First-principles data

[SevenNet-0 (machine-learned potential)] TiSnS₃Se (Cm, #8), nanosheet, 1 layer (remark: doubtful: it includes the strain energy of another functional's geometry): E_form = -0.8 eV/atom
[r²SCAN+D3(BJ)] Au₄In (I4/m, #87): E_form = -0.1 eV/atom
[MACE-MPA-0 (machine-learned potential)] Ti4Ru2Fe4Ir2Zn3Ga (Fmm2): E_form = -0.4 eV/atom
[PET-OMAD-S (machine-learned potential)] LaY₅As₆ (C2/m, #12): E_form = -1.5 eV/atom
[GGA-PBEsol] Tl₂HgBr₄ (C2/m, #12): E_form = -0.8 eV/atom
[PBEsol+D3] BaAg₂SnTe₃Se (P1, #1) (remark: doubtful: it includes the strain energy of another functional's geometry): E_form = -0.5 eV/atom
[MACE-MPA-0 (machine-learned potential)] Pd₆AgGa₂ (Fmmm, #69): E_form = -0.4 eV/atom
[HSE06] PbCdSn₂Te₄ (Imma, #74) (remark: doubtful: it includes the strain energy of another functional's geometry): E_form = -0.3 eV/atom
[LDA] BeCd₃Te₄ (P-43m, #215): E_form = -0.3 eV/atom
[r²SCAN] Pd₂GaS₃ (Cm, #8): E_form = -0.5 eV/atom
[r²SCAN] NaSiGe₅ (Cmc2₁, #36): E_form = 0.0 eV/atom
[r²SCAN] KInSe (Cmcm): E_form = -1.0 eV/atom
[GAM] Hg2Zn3Se4Te (Imm2) (remark: doubtful: it includes the strain energy of another functional's geometry): E_form = -0.3 eV/atom
[MACE-MPA-0 (machine-learned potential)] Co₂PdNi (P3m1, #156): E_form = 0.1 eV/atom
[r²SCAN] Co₂Pt₄Ni₃ (C2/m, #12): E_form = -0.1 eV/atom
[PET-OMat-S (machine-learned potential)] MgLa₂Co₂ (C2/m, #12): E_form = -0.1 eV/atom